Ca3GeO5 [P-43m], -1% biaxial strain in the (001) plane | rigid-ion Morse (force field) | energy relative to the unstrained cell 0.549 meV/atom | mean in-plane stress, positive in tension -0.597 GPa
CdHg3Te4 [I-42m], +1% biaxial strain in the (100) plane | PBEsol | energy relative to the unstrained cell 0.739 meV/atom | mean in-plane stress, positive in tension 0.358 GPa
rhombohedral LiCa2AgCl6 [R3, no. 146], +2% (0001) biaxial strain | r2SCAN | energy relative to the unstrained cell 2.488 meV/atom | mean in-plane stress, positive in tension 0.870 GPa
rhombohedral PoSe2 [R-3m, no. 166], +2% axial strain in the [1-100] direction | LDA | energy relative to the unstrained cell 1.723 meV/atom | uniaxial stress, positive in tension 1.006 GPa
hexagonal Ni5Cu [P-6m2, no. 187], biaxially strained by +1.5% in the (0001) plane, cell otherwise fixed | PBEsol | energy relative to the unstrained cell 7.257 meV/atom | mean in-plane stress, positive in tension 6.896 GPa
orthorhombic HfNi2Ru4Zn [Amm2, no. 38], -1.5% (001) biaxial strain | PET-OMAD-S (machine-learned potential) | energy relative to the unstrained cell 6.960 meV/atom | mean in-plane stress, positive in tension -5.631 GPa
monoclinic magnesium phosphide [C2/m, no. 12], -2.4% (001) biaxial strain | PBEsol | energy relative to the unstrained cell 9.432 meV/atom | mean in-plane stress, positive in tension -3.283 GPa
hexagonal BaRh3Sn2 [P6/mmm, no. 191], -1% (11-20) biaxial strain | PBEsol (remark: doubtful) | energy relative to the unstrained cell 3.144 meV/atom
monoclinic Sb2AsS2 [C2/m, no. 12], +4.5% (100) biaxial strain | rVV10 | energy relative to the unstrained cell 21.52 meV/atom | mean in-plane stress, positive in tension 2.819 GPa
Ag3HfF7 [Cm], +1.2% uniaxial strain along [100] | r2SCAN | energy relative to the unstrained cell 0.211 meV/atom | uniaxial stress, positive in tension 0.436 GPa
trigonal Ta2Cr3C2N3 [P3m1, no. 156], -0.75% (0001) biaxial strain | PET-OMAD-S (machine-learned potential) | energy relative to the unstrained cell 2.300 meV/atom | mean in-plane stress, positive in tension -5.361 GPa
rhombohedral MgZn6Se5Te2 [R3m, no. 160], -0.8% (0001) biaxial strain | PET-OMAD-S (machine-learned potential) | energy relative to the unstrained cell 1.041 meV/atom | mean in-plane stress, positive in tension -0.858 GPa